Simulation summary

- La3CuZrS7 (P63), +1.2% biaxial strain in the (10-10) plane: PBEsol mean electron mass 0.80 m_e
- V$_2$O$_5$ (P-1): LMBJ mean electron mass 2.14 m_e